Calculated properties

With HSE, we obtain for the O self-interstitial adjacent to Ti incorporated on the In sublattice in bixbyite In2O3 [Ia-3, #206] (charge 0, spin 1/2, on the In site with 6 O at a mean 2.19 Å, about C1 symmetry, nucleus: O with 1 Ti at 1.85 Å, 1 O at 2.04 Å and 1 In at 2.15 Å, part of the defect and with the most spin) (remark: this charge is never the stable one) an isotropic ¹⁷O hyperfine constant A_iso of -50.0 MHz, an axial component of the ¹⁷O hyperfine tensor, (A∥ − A_iso)/2 of -86.1 MHz, a ¹⁷O quadrupole coupling constant of -7.46 MHz, a nuclear quadrupole coupling asymmetry η of 0.80, an integrated spin magnetization in the atom's Voronoi volume of 0.539 electrons and a site-projected net spin of s character (PAW sphere) of 0.010 electrons. With DD-PBE0 on HSE06 geometries, we obtain for interstitial Ga in beta-Ga2O3 [C2/m] (charge +2, spin 1/2, about Cs symmetry, nucleus: O with 4 Ga at 1.90 to 2.12 Å, 1.9 Å from the atom with the most spin, mean of 2 alike) (remark: this charge is never the stable one) an isotropic ¹⁷O hyperfine constant A_iso of -76.2 MHz, an axial component of the ¹⁷O hyperfine tensor, (A∥ − A_iso)/2 of -10.1 MHz, a ¹⁷O quadrupole coupling constant of 1.82 MHz and an integrated spin magnetization in the atom's Voronoi volume of 0.066 electrons. With DD-PBE0 on HSE06 geometries, we obtain for Cr incorporated on the Hf sublattice in monoclinic HfO2 (charge 0, spin 1, about C1 symmetry, nucleus: O with 1 Cr at 2.06 Å and 3 Hf at 2.17 to 2.26 Å, 2.06 Å from the atom with the most spin) an isotropic ¹⁷O hyperfine constant A_iso of 1.14 MHz, an axial component of the ¹⁷O hyperfine tensor, (A∥ − A_iso)/2 of 2.16 MHz, a ¹⁷O quadrupole coupling constant of -2.08 MHz and an integrated spin magnetization in the atom's Voronoi volume of -0.013 electrons. With DD-PBE0 on HSE06 geometries, we obtain for Fe on Ga's site in InGaZnO4 [P2/m] (Ga and Zn ordered in rows, charge +1, spin 2, about Cs symmetry, nucleus: O with 1 Fe at 1.89 Å, 1 Ga at 1.92 Å and 1 Zn at 2.02 Å, 1.89 Å from the atom with the most spin, mean of 2 alike) an isotropic ¹⁷O hyperfine constant A_iso of -13.3 MHz, an axial component of the ¹⁷O hyperfine tensor, (A∥ − A_iso)/2 of -1.69 MHz, a ¹⁷O quadrupole coupling constant of 5.09 MHz and an integrated spin magnetization in the atom's Voronoi volume of 0.130 electrons. With HSE, we obtain for interstitial Cu in alpha-Al2O3 [R-3c, #167] (charge 0, spin 1/2, about C1 symmetry, nucleus: O with 4 Al at 1.84 to 2.10 Å and 1 Cu at 2.35 Å, 2.1 Å from the atom with the most spin) (remark: this charge is never the stable one) an isotropic ¹⁷O hyperfine constant A_iso of -168 MHz, an axial component of the ¹⁷O hyperfine tensor, (A∥ − A_iso)/2 of -13.8 MHz, an integrated spin magnetization in the atom's Voronoi volume of 0.099 electrons, a site-projected net spin of s character (PAW sphere) of 0.018 electrons and a spin-up minus spin-down p occupation in the atom's PAW sphere of 0.062 electrons. Calculations on a missing Si atom adjacent to antisite O on the N sublattice in sinoite (Si2N2O) (charge -2, spin 1/2, about C1 symmetry, nucleus: O with 2 Si at 1.62 Å, part of the defect, 3.04 Å from the atom with the most spin) with PBEsol on HSE06 geometries yield an isotropic ¹⁷O hyperfine constant A_iso of 1.66 MHz, an axial component of the ¹⁷O hyperfine tensor, (A∥ − A_iso)/2 of -0.17 MHz, a ¹⁷O quadrupole coupling constant of -4.68 MHz and an integrated spin magnetization in the atom's Voronoi volume of 0.000 electrons. Calculations on Al on Zn's site next to a vacancy of Zn in wurtzite ZnO [P63mc] (charge 0, spin 1/2, about C1 symmetry, nucleus: O with 4 Zn at 1.96 to 1.99 Å, 3.0 Å from the atom with the most spin) with r2SCAN on HSE06 geometries (remark: in a test radical the isotropic part was over 25% off the all-electron value) yield an isotropic ¹⁷O hyperfine constant A_iso of -5.06 MHz and an axial component of the ¹⁷O hyperfine tensor, (A∥ − A_iso)/2 of -7.62 MHz. Calculations on vanadium incorporated on the Si sublattice in quartz (SiO2) [P3221, #154] (charge -1, spin 1, about C2 symmetry, nucleus: O with 1 Si at 1.58 Å and 1 V at 1.86 Å, 1.86 Å from the atom with the most spin, mean of 4 alike) with PBEsol on HSE06 geometries yield an isotropic ¹⁷O hyperfine constant A_iso of 4.93 MHz, an axial component of the ¹⁷O hyperfine tensor, (A∥ − A_iso)/2 of 1.45 MHz, a ¹⁷O quadrupole coupling constant of -2.97 MHz and an integrated spin magnetization in the atom's Voronoi volume of 0.047 electrons. Calculations on interstitial H adjacent to a missing Mg atom in rock salt MgO (charge +1, spin 1, about Cs symmetry, nucleus: O with 5 Mg at 2.12 to 2.24 Å, with the most spin) with HSE (remark: HSE06, which gave the structure, may spread the hole too far) yield an isotropic ¹⁷O hyperfine constant A_iso of -22.5 MHz, an axial component of the ¹⁷O hyperfine tensor, (A∥ − A_iso)/2 of -56.4 MHz, a ¹⁷O quadrupole coupling constant of -14.3 MHz, a nuclear quadrupole coupling asymmetry η of 0.02, an integrated spin magnetization in the atom's Voronoi volume of 0.764 electrons and a site-projected net spin of s character (PAW sphere) of 0.011 electrons. With HSE, we obtain for N incorporated on the O sublattice in zircon-type HfSiO4 (charge +3, spin 1, about C1 symmetry, nucleus: O with 1 Si at 1.63 Å and 2 Hf at 2.14 to 2.26 Å, 2.5 Å from the atom with the most spin) (remark: this charge is never the stable one; a lower, rearranged state exists) an isotropic ¹⁷O hyperfine constant A_iso of -9.04 MHz, an axial component of the ¹⁷O hyperfine tensor, (A∥ − A_iso)/2 of -4.96 MHz, a ¹⁷O quadrupole coupling constant of -2.67 MHz, a nuclear quadrupole coupling asymmetry η of 0.77, an integrated spin magnetization in the atom's Voronoi volume of 0.053 electrons and a site-projected net spin of s character (PAW sphere) of 0.002 electrons. Calculations on Cu on Ti's site in rutile TiO2 [P42/mnm] (charge 0, spin 3/2, about C1 symmetry, nucleus: O with 3 Ti at 1.91 to 2.00 Å, 3.54 Å from the atom with the most spin, mean of 2 alike) with DD-PBE0 on HSE06 geometries (remark: a lower, rearranged state exists) yield an isotropic ¹⁷O hyperfine constant A_iso of -1.83 MHz, an axial component of the ¹⁷O hyperfine tensor, (A∥ − A_iso)/2 of -1.96 MHz, a ¹⁷O quadrupole coupling constant of 1.55 MHz and an integrated spin magnetization in the atom's Voronoi volume of 0.034 electrons. Calculations on La incorporated on the Zr sublattice in monoclinic ZrO2 [P21/c, #14] (charge 0, spin 1/2, about C1 symmetry, nucleus: O with 2 Zr at 2.05 to 2.12 Å, 1 O at 2.10 Å and 1 La at 2.37 Å, with the most spin) with r2SCAN on HSE06 geometries (remark: a lower, rearranged state exists; in a test radical the isotropic part was over 25% off the all-electron value) yield an isotropic ¹⁷O hyperfine constant A_iso of -77.7 MHz and an axial component of the ¹⁷O hyperfine tensor, (A∥ − A_iso)/2 of -76.4 MHz. Calculations on the O self-interstitial in cubic Y2O3 [Ia-3, #206] (charge +1, spin 1/2, about C1 symmetry, nucleus: O with 4 Y at 2.26 to 2.35 Å, 2.85 Å from the atom with the most spin) with HSE yield an isotropic ¹⁷O hyperfine constant A_iso of -4.37 MHz, an axial component of the ¹⁷O hyperfine tensor, (A∥ − A_iso)/2 of -4.98 MHz, a ¹⁷O quadrupole coupling constant of 0.51 MHz, a nuclear quadrupole coupling asymmetry η of 0.16, an integrated spin magnetization in the atom's Voronoi volume of 0.027 electrons and a site-projected net spin of s character (PAW sphere) of 0.001 electrons. Calculations on Mg incorporated on the Sn sublattice in tetragonal rutile SnO2 (charge 0, spin 1, about C2v symmetry, nucleus: O with 2 Sn at 2.03 Å and 1 Mg at 2.07 Å, 2.89 Å from the atom with the most spin, mean of 2 alike) with PBEsol on HSE06 geometries (remark: not a gapped ground state in this method) yield an isotropic ¹⁷O hyperfine constant A_iso of -1.51 MHz, an axial component of the ¹⁷O hyperfine tensor, (A∥ − A_iso)/2 of -5.86 MHz, a ¹⁷O quadrupole coupling constant of 4.37 MHz and an integrated spin magnetization in the atom's Voronoi volume of 0.091 electrons.